Simulation summary

Within PBEsol, a neutral vacancy on the Y sublattice in ScYK$_2$Te$_4$ [P2/m] (supercell size: 32 atoms) (remark: doubtful) is found to have a total magnetization of the cell of 0.331 μ_B and a largest local spin magnetic moment μ$_{spin}$ of 0.034 μ_B.
Within PBEsol, a substitutional O impurity at the S site (next to 1 Mn and 2 Nb) in a sheet of Mn$_2$NbS$_6$ (1 out of 18) (remark: doubtful) is found to have a total magnetization of the cell of 14.91 μ_B.
Si substituting for As (4-fold site) in Na3Ca3AlAs4 [P63mc] (1 in 16) was studied in r²SCAN (remark: doubtful: the moment doesn't fit the electron count, so bands are partly filled on this k-mesh), where its total magnetization of the cell equals 0.889 μ_B and its largest local spin magnetic moment μ$_{spin}$ equals 0.223 μ_B.
Within TM, a neutral vacancy on the Mg sublattice in Zn$_3$MgO$_4$ [I4/mmm] (supercell size: 40 atoms) (remark: doubtful) is found to have a total magnetization of the cell of 0.257 μ_B and a largest local spin magnetic moment μ$_{spin}$ of 0.024 μ_B.
Sr$_3$Ba$_{12}$P$_2$Te$_{13}$ [Fmm2] (close dopant pair) was studied in PBEsol (remark: doubtful: the moment doesn't fit the electron count, so bands are partly filled on this k-mesh), where its total magnetization of the cell equals 1.035 μ_B and its largest local spin magnetic moment μ$_{spin}$ equals 0.625 μ_B.
A neutral V vacancy in MgVO2 [C2/m] (32-atom cell) was studied in r²SCAN (remark: doubtful: the moment doesn't fit the electron count, so bands are partly filled on this k-mesh), where its total magnetization of the cell equals 2.64 μ_B and its largest local spin magnetic moment μ$_{spin}$ equals 2.141 μ_B.
Sb substituting for C in CuBC4N4 [P-43m] (1 in 16) was studied in r²SCAN, where its total magnetization of the cell equals 1 μ_B and its largest local spin magnetic moment μ$_{spin}$ equals 0.269 μ_B.
A neutral vacancy on the Cd sublattice in Ga$_2$CdSiO$_6$ [P$\bar{3}$m1] (supercell size: 40 atoms) was studied in optB88-vdW, where its total magnetization of the cell equals 1.996 μ_B and its largest local spin magnetic moment μ$_{spin}$ equals 0.266 μ_B.
A neutral vacancy on the In sublattice (site 2 of 2) in AlIn$_3$P$_4$ [I$\bar{4}$2m] (supercell size: 32 atoms) was studied in DD-r²SCANH (remark: doubtful), where its total magnetization of the cell equals 0.500 μ_B and its largest local spin magnetic moment μ$_{spin}$ equals 0.066 μ_B.
A neutral vacancy on the N sublattice (next to 4 B) in AlBN$_2$ [P$\bar{4}$m2] (supercell size: 32 atoms) was studied in MS1 (remark: doubtful: the moment doesn't fit the electron count, so bands are partly filled on this k-mesh), where its total magnetization of the cell equals 0.593 μ_B and its largest local spin magnetic moment μ$_{spin}$ equals 0.059 μ_B.
A neutral vacancy on the Ga sublattice (5-fold site) in Ga$_{12}$FeY$_4$ [Im$\bar{3}$m] (supercell size: 34 atoms) was studied in r²SCAN+rVV10 (remark: doubtful), where its total magnetization of the cell equals 4.64 μ_B.
A substitutional Ti impurity at the Ga site in GaIn$_3$P$_3$As [Amm2] (1 out of 4) was studied in PBEsol (remark: doubtful: the moment doesn't fit the electron count, so bands are partly filled on this k-mesh), where its total magnetization of the cell equals 0.889 μ_B and its largest local spin magnetic moment μ$_{spin}$ equals 0.626 μ_B.
O substituting for F in NaSrGaF6 [P312] (5.56% O) was studied in PBEsol, where its total magnetization of the cell equals 1 μ_B and its largest local spin magnetic moment μ$_{spin}$ equals 0.806 μ_B.
A substitutional Pd impurity at the vanadium site in VTi$_2$O$_6$ [C222] (1 out of 4) was studied in HISS, where its total magnetization of the cell equals 1 μ_B and its largest local spin magnetic moment μ$_{spin}$ equals 0.775 μ_B.
Within MS0, Se substituting for N (next to 1 C) in CuC2N3 [Cmcm] (1 in 24) is found to have a total magnetization of the cell of 1 μ_B and a largest local spin magnetic moment μ$_{spin}$ of 0.320 μ_B.
A substitutional Fe impurity at the Mo site in rocksaline MoMgN$_2$ (1 out of 8) was studied in HSE06 (remark: doubtful: the moment doesn't fit the electron count, so bands are partly filled on this k-mesh), where its total magnetization of the cell equals 2.125 μ_B and its largest local spin magnetic moment μ$_{spin}$ equals 3.513 μ_B.
Within PBEsol+SOC, a substitutional Mn impurity at the Si site in Bi$_2$Si$_3$O$_9$ [P6$_3$/m] (1 out of 6) is found to have a total magnetization of the cell of 2.99 μ_B, a largest local spin magnetic moment μ$_{spin}$ of 2.512 μ_B and a maximum on-site orbital magnetic moment (absolute value) of 0.030 μ_B.
A substitutional Sb impurity at the Se site (next to 3 Cd and 1 Zn) in ZnCd$_2$SeTe$_2$ [P3m1] (1 out of 6) was studied in HSE06 (remark: doubtful: a missing or small moment may come from starting with too little spin, or none), where its total magnetization of the cell equals 0.000 μ_B and its largest local spin magnetic moment μ$_{spin}$ equals 0.011 μ_B.
Within LDA, a neutral Sn vacancy in Sr2SnO4 [Pbam] (28-atom cell) is found to have a total magnetization of the cell of 4 μ_B and a largest local spin magnetic moment μ$_{spin}$ of 0.651 μ_B.
Sb substituting for Te in KTlTe2 [I4/mcm] (1 in 16) was studied in optB86b-vdW, where its total magnetization of the cell equals 1 μ_B and its largest local spin magnetic moment μ$_{spin}$ equals 0.258 μ_B.
A neutral vacancy on the F sublattice in AgF$_2$H [R$\bar{3}$m] (supercell size: 32 atoms) was studied in WC (remark: doubtful: the moment doesn't fit the electron count, so bands are partly filled on this k-mesh), where its total magnetization of the cell equals 0.545 μ_B and its largest local spin magnetic moment μ$_{spin}$ equals 0.055 μ_B.
Bi substituting for Si in InSiTe3 [P-31m] (8.33% Bi) was studied in r²SCAN+D3(BJ) (remark: doubtful), where its total magnetization of the cell equals 0.500 μ_B and its largest local spin magnetic moment μ$_{spin}$ equals 0.094 μ_B.
Al substituting for Co in hcp Co [P63/mmc] (1 in 36) was studied in LDA (remark: doubtful), where its total magnetization of the cell equals 52.84 μ_B.
A substitutional Fe impurity at the Hg site in HgCu$_2$SiS$_4$ [Pmn2$_1$] (1 out of 4) was studied in AM05, where its total magnetization of the cell equals 4 μ_B and its largest local spin magnetic moment μ$_{spin}$ equals 3.260 μ_B.
Within r²SCAN, substitutional Nb in hexagonal diamond silicon [P6$_3$/mmc] (1 out of 36) is found to have a total magnetization of the cell of 1 μ_B and a largest local spin magnetic moment μ$_{spin}$ of 0.630 μ_B.
Within PBEsol+U, Ru substituting for Ni in BaNiO3 [P63mc] (1 in 6) is found to have a total magnetization of the cell of 3.999 μ_B and a largest local spin magnetic moment μ$_{spin}$ of 1.585 μ_B.
A substitutional Fe impurity at the Pt site (next to 12 Pt) in CuPt$_7$ [Fm$\bar{3}$m] (1 out of 28) was studied in PBEsol (remark: doubtful), where its total magnetization of the cell equals 3.632 μ_B.
Te substituting for I in SrAcO2I [I4mm] (1 in 5) was studied in PBEsol, where its total magnetization of the cell equals 1 μ_B and its largest local spin magnetic moment μ$_{spin}$ equals 0.306 μ_B.
A neutral vacancy on the O sublattice in VTa$_2$O$_6$ [P$\bar{3}$1m] (supercell size: 27 atoms) was studied in TM (remark: doubtful: the cell isn't fully relaxed), where its total magnetization of the cell equals 9 μ_B and its largest local spin magnetic moment μ$_{spin}$ equals 2.472 μ_B.
Hf substituting for Al in AlN [F-43m] (6.25% Hf) was studied in r²SCAN+D3(BJ) (remark: doubtful), where its total magnetization of the cell equals 0.219 μ_B and its largest local spin magnetic moment μ$_{spin}$ equals 0.013 μ_B.
Within PBEsol, a neutral vacancy on the Sc sublattice (site 2 of 2) in TaSc$_2$LiO$_6$ [R3] (supercell size: 70 atoms) is found to have a total magnetization of the cell of 3 μ_B and a largest local spin magnetic moment μ$_{spin}$ of 0.551 μ_B.
Within r²SCAN, a neutral vacancy on the Sn sublattice (site 1 of 2) in Sn$_3$SiO$_8$ [Immm] (supercell size: 36 atoms) is found to have a total magnetization of the cell of 4 μ_B and a largest local spin magnetic moment μ$_{spin}$ of 0.596 μ_B.